DFT results

formula	symmetry	system	functional	remark	result
Si$_7$C	Pm	point defect Mg$_{\mathrm{Si}}$ (site 2 of 7), on 1 of 28 sublattice sites	AM05	doubtful: it includes the strain energy of another functional's geometry	substitution energy E$_{sub}$ 0.90 eV
SrMgCu$_2$Si$_2$	C2/m	-	HSE06 hybrid DFT	-	N(E) within ~0.4 eV of E$_F$ 0.341 states/eV per atom
MgAcReO$_6$	P312	-	GGA-PBEsol	-	harmonic average of the effective mass of holes over crystal directions 2.021 m_e; polycrystalline shear modulus in the Voigt-Reuss-Hill approximation 44.18 GPa; VRH-averaged elastic modulus E 117.5 GPa; second-order elastic constant C$_{11}$ 194.7 GPa; second-order elastic constant C$_{12}$ 96.75 GPa
SnGe$_{13}$	Imm2	neutral point defect V$_{\mathrm{Ge}}$ (site 3 of 7), Sn-rich limit, 28-atom supercell	MACE-MPA-0 (machine-learned potential)	doubtful: a label or description may not fit the structure that was computed	E$_f$ 1.08 eV
VO$_2$(R)	-	-	HSE06 hybrid DFT	-	maximum site-projected spin moment 0.889 μ_B
Ir$_3$Zn$_7$	C2/m	(1 0 0) facet, slab thickness = 13.3 Å	optB88-vdW	-	work function Φ 5.08 eV
Sc$_2$ZnN	Cmcm	(0 0 1) facet, slab thickness = 8.8 Å	GAM	-	N(E) within ~0.2 eV of E$_F$ 0.847 states/eV per atom
MoCo$_2$Cu	I4/mmm	-	r2SCAN meta-GGA	-	a-axis length 3.696 angstrom; unit-cell parameter c 6.804 angstrom; crystal density 9.909 g/cm^3; average nearest-neighbour interatomic distance 2.512 angstrom; mean bond length at the Co site for 12-fold coordination 2.546 angstrom
Ca$_2$La$_2$Ru	P4/mmm	neutral point defect V$_{\mathrm{Ca}}$ (12-fold site), 30-atom supercell, referenced to the pure elements	SOGGA	doubtful: it includes the strain energy of another functional's geometry	E$_f$ 1.15 eV
Li3LaAs2	P-3m1	-	PET-OMat-S (machine-learned potential)	-	atomic volume 19.3 A^3/atom
Nb$_3$MoRu$_2$	-	(010) slab, film thickness ~13 Å, {110}-oriented with respect to the parent cubic axes, Ir in place of the outermost Ru	HSE06 hybrid DFT	-	N(E) within ~0.2 eV of E$_F$ 0.370 states/eV per atom
SiAsS	P-1	-	HSE06+D3	-	computed minimum direct band gap 2.664 eV; harmonic average of the effective mass of holes over crystal directions 1.117 m_e
ordered Mg$_{0.5}$Cd$_{0.5}$Te	Pmc2$_1$	(1 1 0) facet, slab thickness = 15.8 Å	GGA-PBEsol	-	ionization potential 5.58 eV
Zn$_3$SSe$_2$	Cc	(0 1 0) facet, slab thickness = 17.6 Å	r2SCAN meta-GGA	-	ionization potential 6.01 eV
Sc$_2$AgGa$_2$	P4/mbm	(1 0 0) facet, slab thickness = 6.7 Å	HSE06 hybrid DFT	-	work function Φ 3.54 eV
Pd$_6$NiAl$_2$	Fmmm	(0 1 0) facet, slab thickness = 10.3 Å	GGA-PBEsol	-	surface formation energy 1.67 J/m²
HfTiGe	P4/nmm	-	LAK	-	N(E) within ~0.4 eV of E$_F$ 0.705 states/eV per atom
La$_2$AgIr$_3$Ge$_4$	C222	point defect Mn$_{\mathrm{Ir}}$ (4-fold site), on 1 of 9 sublattice sites	GGA-PBEsol	-	substitution energy E$_{sub}$ 0.80 eV
LaAu4AgGa2	R-3m	-	PET-OMAD-S (machine-learned potential)	without LO-TO splitting	highest optical phonon frequency at Γ 153 cm-1
Ti2NbSb	-	(110) film, about 10 Å thick (on the ordered crystal's own axes), with As for the outermost Sb	HSEsol	-	N(E) within ~0.2 eV of E$_F$ 0.614 states/eV per atom
Li$_8$Rh$_4$Al$_3$Ga	P-43m	-	r2SCAN meta-GGA	doubtful: two programs disagree under PBEsol	RI at 193 nm 1.163
AgCN$_4$H$_4$	P-1	neutral point defect V$_{\mathrm{H}}$ (site 3 of 4), 40 atoms per supercell	DFT-LDA	-	net μ$_{spin}$ per cell 1 μ_B
scheelite ScVO$_4$	-	point defect Te$_{\mathrm{Sc}}$, on 1 of 10 sublattice sites	rev-vdW-DF2+U	-	net μ$_{spin}$ per cell 1 μ_B; maximum site-projected spin moment 0.245 μ_B
SrGe	-	(001) slab, around 10 Å in thickness	GGA-PBEsol	doubtful	N(E) within ~0.2 eV of E$_F$ 0.423 states/eV per atom
K$_2$InCl$_3$	Immm	-	GGA-PBEsol	-	B$_0$ 20 GPa
Mo5Ag	C2/m	-	GGA-PBEsol	-	computed energy gap 0.00 eV
Y$_3$InS	Cmcm	(1 0 0) facet, slab thickness = 7.8 Å	GGA-PBEsol	-	work function Φ 3.00 eV
Sc$_2$AgAuSn$_2$S$_8$	Imm2	-	GGA-PBEsol	-	B$_0$ 78 GPa
LiMgN	F-43m	(110) surface, 7.0 Å film	TASK	-	electron affinity (EA) 1.10 eV
PdSnSe$_3$	C2/m	-	r2SCAN meta-GGA	-	computed width of the largest electronic gap close to E$_F$ 0.836 eV; computed electronic gap between occupied and empty levels 0.836 eV
ordered In$_{0.4}$Ga$_{0.6}$Sb	I-4m2	(1 0 0) facet, slab thickness = 4.4 Å	PET-MAD-S 1.6 (machine-learned potential)	-	surface formation energy 0.43 J/m²
corundum-type In$_2$S$_3$	-	point defect Sb$_{\mathrm{S}}$, on 1 of 24 sublattice sites	r2SCAN+D4	-	net μ$_{spin}$ per cell 1 μ_B; maximum site-projected spin moment 0.317 μ_B